Computed values

With DFT (r2SCAN), we obtain for an O atom (bonded to 3 In and 1 Zn; 3.87 Å from the defect) at an O vacancy holding two H (charge +2; as one H on metal and a hydroxyl; the missing O was bonded to 1 In and 3 Zn; nearest metals In at 2.0 Å, Zn at 2.1 Å, Zn at 2.3 Å, Zn at 2.8 Å and Zn at 3.1 Å) in amorphous In-Ga-Zn oxide (In:Ga:Zn = 3:1:1) (remark: such values missed their lab check; a learned potential made the glass) a C_Q(¹⁷O) of -2.98 MHz and a ηQ of 0.46.

With DFT (r2SCAN), we obtain for an O atom (bonded to 2 In, 1 Ga and 1 Zn; 3.38 Å from the defect) at an O vacancy holding one H (charge +1; as H on metal; the missing O was bonded to 1 Ga and 2 Zn; nearest metals Ga at 1.6 Å, Zn at 2.0 Å, Zn at 2.1 Å, Zn at 3.4 Å and Ga at 3.6 Å) in a-InGaZnO4 at a low density of 5.24 g/cm³ (remark: such values missed their lab check; a learned potential made the glass; the sign means little, as η is near 1) a C_Q(¹⁷O) of 2.07 MHz and a ηQ of 0.92.

Calculations on an O atom (bonded to 1 Ga and 3 Zn; 2.90 Å from the defect) at interstitial H (charge +1; as a hydroxyl; nearest metals Zn at 2.5 Å, Zn at 2.5 Å, Zn at 2.5 Å, In at 2.6 Å and Zn at 3.1 Å) in amorphous In-Ga-Zn-O (In:Ga:Zn = 1:3:6) with DFT (r2SCAN) (remark: such values missed their lab check; a learned potential made the glass; the sign means little, as η is near 1) yield a C_Q(¹⁷O) of 1.55 MHz and a ηQ of 0.95.

Calculations on an O atom (bonded to 4 Zn at 1.94 to 2.03 Å) in amorphous Ga-Zn-O with Ga:Zn = 1:5 (pristine, quenched model 1) with r2SCAN with semicore states (remark: such values missed their lab check; a learned potential made the glass) yield a C_Q(¹⁷O) of -2.04 MHz.